DFT results

compound  case  functional  remark  electromechanical coupling kt² [%]
wurtzite GaN with Ca on 8.33% of the cation sites and Ti on 8.33% of the cation sites  (0001) film at +2% biaxial strain, one quasi-random Ga40Ca4Ti4N48 cell  r²SCAN  not checked against measurements  5.7
wurtzite Al0.75Sc0.25N with Zn on 4.17% of the cation sites and Zr on 4.17% of the cation sites  stress-free, one quasi-random Al32Sc12Zr2Zn2N48 cell  GGA-PBEsol  the same calculation in r2SCAN+rVV10 missed its lab check  20.1
Mg-doped wurtzite ZnO with Mg on 16.7% of cation sites  (0001) film, εxx = εyy = +1%, single SQS cell (Zn40Mg8O48)  r²SCAN+rVV10  not checked against measurements  13.5
GaN (wurtzite), Mg content 25% and Hf content 25% of cation sites  zero external stress, random alloy modelled by one Ga24Mg12Hf12N48 SQS  GGA-PBEsol  not checked against measurements  22.7
AlN (wurtzite), Ca content 8.33% and Hf content 8.33% of cation sites  (0001) film, εxx = εyy = +2%, single SQS cell (Al40Ca4Hf4N48)  DFT-LDA  the same calculation in r2SCAN+rVV10 missed its lab check  20.2
La-doped wurtzite Al0.75Sc0.25N with La on 16.7% of cation sites  (0001) film, εxx = εyy = +2%, single SQS cell (Al28Sc12La8N48)  r²SCAN+rVV10  this method missed its lab check  18.5
wurtzite Al0.75Sc0.25N with Mg on 4.17% of the cation sites and Zr on 4.17% of the cation sites  stress-free, one quasi-random Al32Sc12Zr2Mg2N48 cell  DFT-LDA  the same calculation in r2SCAN+rVV10 missed its lab check  23.3
wurtzite Al0.67Sc0.33N alloyed with Si at 2.08% of the metal sites and C at 2.08% of the non-metal sites  zero external stress, random alloy modelled by one Al31Sc16SiCN47 SQS  DFT-LDA  the same calculation in r2SCAN+rVV10 missed its lab check  26.0
Gd-doped wurtzite GaN with Gd on 16.7% of cation sites  (0001) film, εxx = εyy = +1%, single SQS cell (Ga40Gd8N48)  DFT-LDA  not checked against measurements  6.5
In-doped wurtzite Al0.67Sc0.33N with In on 16.7% of cation sites  zero external stress, random alloy modelled by one Al24Sc16In8N48 SQS  HSE  the same calculation in r2SCAN+rVV10 missed its lab check  17.1
AlN (wurtzite), Mg content 16.7% and Zr content 16.7% of cation sites  (0001) film, εxx = εyy = -3%, single SQS cell (Al32Mg8Zr8N48)  GGA-PBEsol  the same calculation in r2SCAN+rVV10 missed its lab check  8.0
La-doped wurtzite AlN with La on 8.33% of cation sites  (0001) film, εxx = εyy = +3%, single SQS cell (Al44La4N48)  r²SCAN+rVV10  this method missed its lab check  14.1
AlN (wurtzite), Sr content 25% and Zr content 25% of cation sites  zero external stress, random alloy modelled by one Al24Sr12Zr12N48 SQS  GGA-PBEsol  the same calculation in r2SCAN+rVV10 missed its lab check  17.3
Lu-doped wurtzite Al0.67Sc0.33N with Lu on 4.17% of cation sites  zero external stress, random alloy modelled by one Al30Sc16Lu2N48 SQS  r²SCAN  the same calculation in r2SCAN+rVV10 missed its lab check  21.2
wurtzite Al0.67Sc0.33N with Mg on 12.5% of the cation sites and compensating vacancies on 4.17% of the N sites  zero external stress, random alloy modelled by one Al26Sc16Mg6N46 SQS  r²SCAN+rVV10  this method missed its lab check  27.9
ZnO (wurtzite), Na content 8.33% and Ga content 8.33% of cation sites  zero external stress, random alloy modelled by one Zn40Na4Ga4O48 SQS  DFT-LDA  not checked against measurements  9.5
Er-doped wurtzite GaN with Er on 8.33% of cation sites  zero external stress, random alloy modelled by one Ga44Er4N48 SQS  HSE  not checked against measurements  3.3
wurtzite AlN with Mg on 8.33% of the cation sites and Hf on 8.33% of the cation sites  (0001) film at +2% biaxial strain, one quasi-random Al40Mg4Hf4N48 cell  r²SCAN+rVV10  this method missed its lab check  19.2
GaN (wurtzite), Sr content 25% and Hf content 25% of cation sites  zero external stress, random alloy modelled by one Ga24Sr12Hf12N48 SQS  DFT-LDA  not checked against measurements  13.0
Al0.75Sc0.25N (wurtzite), O content 6.25% of anion sites, compensating cation vacancies 2.08% of cation sites  (0001) film, εxx = εyy = -2%, single SQS cell (Al35Sc12N45O3)  DFT-LDA  the same calculation in r2SCAN+rVV10 missed its lab check  9.4
La-doped wurtzite Al0.67Sc0.33N with La on 8.33% of cation sites  (0001) film, εxx = εyy = +1%, single SQS cell (Al28Sc16La4N48)  r²SCAN  the same calculation in r2SCAN+rVV10 missed its lab check  19.3
wurtzite Al0.67Sc0.33N alloyed with Mg at 8.33% of the metal sites and O at 8.33% of the non-metal sites  zero external stress, random alloy modelled by one Al28Sc16Mg4N44O4 SQS  HSE  the same calculation in r2SCAN+rVV10 missed its lab check  27.9
w-AlN:La with La at 16.7% of cation sites, filling adjacent (0001) cation layers successively  supercell of Al40La8N48, σij = 0 for all components  r²SCAN+rVV10  this method missed its lab check  5.4
wurtzite GaN with Mg on 4.17% of the cation sites and Sn on 4.17% of the cation sites  stress-free, one quasi-random Ga44Mg2Sn2N48 cell  r²SCAN  not checked against measurements  1.7
wurtzite Al0.75Sc0.25N with Si on 6.25% of the cation sites and compensating vacancies on 2.08% of the cation sites  (0001) film at +2% biaxial strain, one quasi-random Al32Sc12Si3N48 cell  r²SCAN+rVV10  this method missed its lab check  25.9
wurtzite AlN with Ca on 16.7% of the cation sites and Zr on 16.7% of the cation sites  (0001) film at -2% biaxial strain, one quasi-random Al32Ca8Zr8N48 cell  GGA-PBEsol  the same calculation in r2SCAN+rVV10 missed its lab check  6.8
wurtzite AlN with Be on 25% of the cation sites and Sn on 25% of the cation sites  stress-free, one quasi-random Al24Be12Sn12N48 cell  GGA-PBEsol  the same calculation in r2SCAN+rVV10 missed its lab check  7.0
AlN (wurtzite), Mg content 16.7% and Si content 16.7% of cation sites  (0001) film, εxx = εyy = -2%, single SQS cell (Al32Mg8Si8N48)  r²SCAN+rVV10  this method missed its lab check  3.6
wurtzite AlN with Mg on 25% of the cation sites and Zr on 25% of the cation sites, with the dopants filling whole columns along c  stress-free, Al24Mg12Zr12N48 cell  DFT-LDA  the same calculation in r2SCAN+rVV10 missed its lab check  23.7
wurtzite Al0.83Sc0.17N with In on 2.08% of the cation sites  stress-free, one quasi-random Al39Sc8InN48 cell  HSE  the same calculation in r2SCAN+rVV10 missed its lab check  11.8
wurtzite GaN alloyed with Be at 8.33% of the metal sites and O at 8.33% of the non-metal sites  zero external stress, random alloy modelled by one Ga44Be4N44O4 SQS  HSE  not checked against measurements  2.7
AlN:As (wurtzite, 4.17% of anion sites substituted)  supercell of Al48N46As2, σij = 0 for all components  GGA-PBEsol  the same calculation in r2SCAN+rVV10 missed its lab check  6.3